{"compound": "ZnCdBeSe3", "space_group": "Imm2", "system": "-3.6% uniaxial strain along [010]", "method": "LDA", "computed minimum direct energy gap [eV]": 1.208}
{"compound": "InFe6Ge", "space_group": "P4/mmm", "method": "HSE06", "remark": "doubtful: it relaxed to a cell whose proportions differ from the given one's by over 8%", "net magnetization [μB per atom]": 2.14}
{"compound": "AgK2Br7", "space_group": "I4/mmm", "method": "PET-OMat-S (machine-learned potential)", "minimum optical phonon frequency ω_min at the Γ point (imaginary modes negative) [cm-1]": -32.41}
{"compound": "BiCu2SrF8", "space_group": "P-1", "method": "HSE06", "highest spin moment of any atom [Bohr magnetons]": 0.441}
{"compound": "Sn2In5", "space_group": "C2/m", "system": "+1% uniaxial strain along [100]", "method": "PBEsol", "E_strain [meV/atom]": 0.276, "σ (uniaxial, tension positive) [GPa]": 0.591}
{"compound": "Ag4PtCu3", "space_group": "C2/m", "method": "PBEsol", "E_form [eV/atom]": 0.07}
{"compound": "FeNb6Sb2", "space_group": "P-62m", "system": "on the lattice of Zr6FeSb2", "method": "MACE-MPA-0 (machine-learned potential)", "incompressibility [GPa]": 63}
{"compound": "CuNi4Ti", "space_group": "F-43m", "system": "at 10 GPa", "method": "vdW-DF3-opt2", "average volume per atom [Å^3/atom]": 11.1}
{"compound": "MnTe", "space_group": "P42/mnm", "method": "PBEsol+DMFT", "remark": "not the ground state", "maximum dynamically screened moment of a d shell in the paramagnetic state [Bohr magnetons]": 4.271, "largest instantaneous d-electron local moment [Bohr magnetons]": 4.328}
{"compound": "FeCs3O4", "space_group": "I4/mmm", "method": "PBEsol", "average volume per atom [Å^3/atom]": 22.1}
{"compound": "AgNa2LiO2", "space_group": "I4/mmm", "method": "MACE-MPA-0 (machine-learned potential)", "E_form [eV/atom]": -1.16}
{"compound": "Sc2Al3SiGe", "space_group": "P-1", "system": "+4.5% biaxial strain in the (001) plane", "method": "PET-OMat-S (machine-learned potential)", "E_strain [meV/atom]": 34.91, "average in-plane stress (σxx + σyy)/2 (tensile > 0) [GPa]": 6.364}
{"compound": "Zn3Mg2Se2O3", "space_group": "P1", "method": "HSE06", "ρ_calc [g/cm³]": 4.731, "mean nearest-neighbour (NN) spacing [Å]": 2.080, "unit-cell edge length a [Å]": 5.090, "lattice parameter b [Å]": 6.064, "unit-cell parameter c [Å]": 6.158, "avg. NN distance at the Se site (4 neighbors) [Å]": 2.472}
{"compound": "IrCo2TiSi5", "space_group": "P3m1", "method": "MS-PBEl", "N(E) within ~0.2 eV of EF [states/eV per atom]": 0.494}
{"compound": "Cu4Y3Ge4", "space_group": "Immm", "method": "PBEsol", "N(E) within ~0.4 eV of EF [states/eV per atom]": 0.241, "Voigt–Reuss–Hill shear modulus [GPa]": 75.51, "Young's modulus (Voigt–Reuss–Hill average) [GPa]": 184.5, "Poisson's ratio (Voigt–Reuss–Hill average)": 0.222, "longitudinal wave speed cL in a polycrystal [km s⁻¹]": 5.418, "polycrystalline transverse sound velocity [km s⁻¹]": 3.240}
{"compound": "LaYCo2CSi2", "space_group": "Cm", "method": "PET-OMat-S (machine-learned potential)", "incompressibility [GPa]": 95}